Formula  Space group  System  Functional  Electron affinity [eV]
AgScP₂Se₆  P3̄1c  (0001) face, terminated by 3 Se, with P beneath, from the bulk band edges  HSE06  3.8
theophrastite (nickel dihydroxide)  -  (101̄0) face, OH-terminated, with Ni beneath, from the bulk band edges  r2SCAN+U+rVV10  0.6